Computed values

Q: What does PBEsol give for the Pd-Pt-Sn compound PdPt₆Sn₄ [#156]?
A: The crystallographic density D_x is 15.00 g/cc, the average nearest-neighbor distance is 2.666 Å, the unit cell dimension a is 4.488 Å, the cell length c is 11.12 Å and the mean first-shell distance at the Pt site is 2.893 Å.

Task: estimate the r2SCAN result for KLaRu2O6 [P4/mmm].
Answer: crystallographic density D_x 6.455 g/cc, average nearest-neighbor distance 2.117 Å, unit cell dimension a 3.940 Å, cell length c 7.892 Å and average distance from the K site to its 12 nearest neighbors 2.881 Å

Task: estimate the r2SCAN result for the Fe-Ru-Zn compound Fe₂Ru₉Zn [#123] (remark: doubtful).
Answer: crystallographic density D_x 11.22 g/cc, average nearest-neighbor distance 2.623 Å, unit cell dimension a 3.773 Å, cell length c 11.29 Å and average distance from the Zn site to its 12 nearest neighbors 2.698 Å

Task: estimate the PBEsol result for CrHf₄C₂N₃ [#107] (remark: not the ground state).
Answer: crystallographic density D_x 12.32 g/cc, average nearest-neighbor distance 2.173 Å, unit cell dimension a 3.160 Å, cell length c 22.45 Å and average distance from the Hf site to its 6 nearest neighbors 2.244 Å

Q: What does r2SCAN give for the U-Ni-Al compound UNi₄Al [#216] (ε_biax = +3% in the (001) plane)?
A: The crystallographic density D_x is 10.24 g/cc, the average nearest-neighbor distance is 2.504 Å, the d_min(Al–first shell) is 2.748 Å, the longest Al–X distance (X = first-shell neighbor) is 2.977 Å and the strain component in the direction normal to (001) is -3.533 %.

Q: What does r²SCAN+D3(BJ) give for C₄H₂₁NO₆ [#11]?
A: The crystallographic density D_x is 1.223 g/cc, the average nearest-neighbor distance is 1.029 Å, the lattice angle β of the conventional cell is 103.3 deg, the d_min(O–first shell) is 0.981 Å and the longest O–X distance (X = first-shell neighbor) is 1.026 Å.

Task: estimate the r2SCAN result for TiVCr₂N₄ (titanium vanadium chromium nitride) [#6].
Answer: crystallographic density D_x 5.839 g/cc, average nearest-neighbor distance 2.074 Å, unit cell dimension a 5.130 Å, b lattice parameter 5.934 Å, cell length c 7.254 Å and lattice angle β of the conventional cell 90.02 deg

Q: What does r2SCAN give for La₃B₂C₂As₂ [#12]?
A: The crystallographic density D_x is 5.391 g/cc, the average nearest-neighbor distance is 1.934 Å, the unit cell dimension a is 13.93 Å, the b lattice parameter is 4.037 Å, the cell length c is 7.498 Å and the lattice angle β of the conventional cell is 116.6 deg.

Task: estimate the PBEsol result for AlAu₃SbP [#11].
Answer: crystallographic density D_x 11.34 g/cc, average nearest-neighbor distance 2.582 Å, unit cell dimension a 7.843 Å, b lattice parameter 3.699 Å, cell length c 8.099 Å and lattice angle β of the conventional cell 106.2 deg

Q: What does r²SCAN+D3(BJ) give for SiF₂O₃S₂ [#152]?
A: The crystallographic density D_x is 2.453 g/cc, the average nearest-neighbor distance is 1.545 Å, the unit cell dimension a is 5.819 Å, the cell length c is 12.34 Å and the average distance from the Si site to its 2 nearest neighbors is 1.565 Å.

Q: What does HSE06 give for Cd₂AgSbSe₄ [#8]?
A: The crystallographic density D_x is 5.544 g/cc, the average nearest-neighbor distance is 2.633 Å, the unit cell dimension a is 15.53 Å, the b lattice parameter is 4.355 Å, the cell length c is 7.214 Å and the lattice angle β of the conventional cell is 108.9 deg.

Q: What does HSE06 give for ScB₄As₅ [#82]?
A: The crystallographic density D_x is 4.806 g/cc, the average nearest-neighbor distance is 2.143 Å, the unit cell dimension a is 7.848 Å, the cell length c is 5.192 Å and the mean first-shell distance at the As site is 2.114 Å.

Task: estimate the HSE06+D3 result for AsO2 [C2/m].
Answer: crystallographic density D_x 4.601 g/cc, average nearest-neighbor distance 1.685 Å, unit cell dimension a 11.50 Å, b lattice parameter 3.149 Å, cell length c 9.840 Å and lattice angle β of the conventional cell 120.0 deg

Task: estimate the r²SCAN+rVV10 result for FeI₃ (iron iodide) [#12].
Answer: crystallographic density D_x 5.168 g/cc, average nearest-neighbor distance 2.766 Å, unit cell dimension a 6.961 Å, b lattice parameter 12.05 Å, cell length c 7.069 Å and lattice angle β of the conventional cell 108.8 deg

Q: What does r2SCAN give for SrMnNiGe₂ (strontium manganese nickel germanide) [#5]?
A: The crystallographic density D_x is 6.011 g/cc, the average nearest-neighbor distance is 2.577 Å, the unit cell dimension a is 6.010 Å, the b lattice parameter is 17.83 Å, the cell length c is 6.134 Å and the lattice angle β of the conventional cell is 119.1 deg.

Task: estimate the r²SCAN+rVV10 result for GeHf₄S₇Se₃ [#156].
Answer: crystallographic density D_x 6.111 g/cc, average nearest-neighbor distance 2.544 Å, unit cell dimension a 3.626 Å, cell length c 29.79 Å and average distance from the Hf site to its 6 nearest neighbors 2.563 Å

Task: estimate the r2SCAN result for LaMgSrBaTe₄ [#10].
Answer: crystallographic density D_x 5.313 g/cc, average nearest-neighbor distance 3.176 Å, unit cell dimension a 8.059 Å, b lattice parameter 4.575 Å, cell length c 8.069 Å and lattice angle β of the conventional cell 109.3 deg

Task: estimate the PBEsol result for the Cr-Pt compound CrPt₁₂ [#204] (remark: not the ground state).
Answer: crystallographic density D_x 20.16 g/cc, average nearest-neighbor distance 2.621 Å, unit cell dimension a 7.332 Å and average distance from the Pt site to its 11 nearest neighbors 2.738 Å

Q: What does r2SCAN give for TaTi3C2Ge2 [Pmm2]?
A: The crystallographic density D_x is 7.172 g/cc, the average nearest-neighbor distance is 2.309 Å, the unit cell dimension a is 3.049 Å, the b lattice parameter is 5.756 Å, the cell length c is 6.515 Å and the average distance from the Ge site to its 10 nearest neighbors is 2.846 Å.

Q: What does PBEsol give for Sc4SiPS2 [Cccm]?
A: The crystallographic density D_x is 3.484 g/cc, the average nearest-neighbor distance is 2.613 Å, the unit cell dimension a is 7.424 Å, the b lattice parameter is 10.50 Å and the cell length c is 7.411 Å.

Task: estimate the PBEsol result for Gd3TiO [P-4m2] (remark: doubtful).
Answer: crystallographic density D_x 8.310 g/cc, average nearest-neighbor distance 2.567 Å, unit cell dimension a 4.758 Å, cell length c 4.728 Å and average distance from the Ti site to its 12 nearest neighbors 3.357 Å

Q: What does PBEsol give for the Zn-Ga-Al compound Zn₆GaAl [#38]?
A: The crystallographic density D_x is 6.836 g/cc, the average nearest-neighbor distance is 2.731 Å, the unit cell dimension a is 7.799 Å, the b lattice parameter is 5.470 Å and the cell length c is 16.71 Å.

Q: What does r2SCAN give for Sc₄Sb₂BiP [#164]?
A: The crystallographic density D_x is 5.691 g/cc, the average nearest-neighbor distance is 2.856 Å, the unit cell dimension a is 4.052 Å, the cell length c is 13.61 Å and the average distance from the Bi site to its 6 nearest neighbors is 2.967 Å.

Q: What does r2SCAN give for LiBGeS4 [C2]?
A: The crystallographic density D_x is 2.449 g/cc, the average nearest-neighbor distance is 2.049 Å, the unit cell dimension a is 7.824 Å, the b lattice parameter is 26.38 Å, the cell length c is 5.764 Å and the lattice angle β of the conventional cell is 131.6 deg.